With LAK, we obtain for intermetallic CrZnAl2 in I-4m2, tetragonal (remark: doubtful: a missing or small moment may come from starting with too little spin, or none) a formation energy from the elements of 0.02 eV per atom.

With mBEEF, we obtain for MgCu2Cd in Fm-3m a formation energy from the elements of -0.09 eV per atom.

With PET-OMAD-S (machine-learned potential), we obtain for HfSiSe in P4/nmm a formation energy from the elements of -1.09 eV per atom.

With optB86b-vdW, we obtain for lithium vanadium oxide (Li3VO4) in I-42m, tetragonal a formation energy from the elements of -2.54 eV per atom.

With rVV10, we obtain for TaWS3Te in P3m1, trigonal a formation energy from the elements of -0.77 eV per atom.

Calculations on ZnGeS3 in R-3, rhombohedral with DFT (r2SCAN) yield a formation energy from the elements of -0.45 eV per atom.

With PBEsol+D3(BJ), we obtain for HgGaAlTe3Se in P1 a formation energy from the elements of -0.35 eV per atom.

With DFT (LDA), we obtain for BeCu2SiS4 in I-42m, tetragonal a formation energy from the elements of -0.72 eV per atom.

With MACE-MPA-0 (machine-learned potential), we obtain for AgSO4 in P-1, triclinic a formation energy from the elements of -1.09 eV per atom.

With DFT (r2SCAN), we obtain for BeCdSi2As4 in I-4, tetragonal a formation energy from the elements of -0.21 eV per atom.

With DFT (LDA), we obtain for BaSrZnAsSb in Pm, monoclinic a formation energy from the elements of -0.89 eV per atom.

Calculations on InSbTe4 in C2/m with SevenNet-l3i5 (machine-learned potential) yield a formation energy from the elements of -0.13 eV per atom.

With SCAN, we obtain for copper yttrium gallium sulfide (Cu2YGaS4) in I-4, tetragonal (remark: doubtful: it includes the strain energy of another functional's geometry) a formation energy from the elements of -1.05 eV per atom.

Calculations on intermetallic Au2In in Fd-3m, cubic with DFT-PBEsol yield a formation energy from the elements of -0.06 eV per atom.

Calculations on intermetallic Ta2WRu in Fm-3m, cubic with RPA@PBEsol (remark: doubtful: it includes the strain energy of another functional's geometry) yield a formation energy from the elements of -0.31 eV per atom.

Calculations on LaRu2GeP in I4mm, tetragonal with r2SCAN+D3(BJ)-ATM yield a formation energy from the elements of -0.99 eV per atom.